Simulation summary

Calculations on N at the Σ3 symmetric tilt boundary with (111) boundary plane and [11̄0] tilt axis in fcc Cu (0.66 nm² per solute atom) with DFT (r2SCAN) (remark: not checked against measurements) yield a free-surface segregation energy from an interstitial site in bulk Cu (negative if bound) (solute at its most stable site on either fracture surface) of -0.69 eV.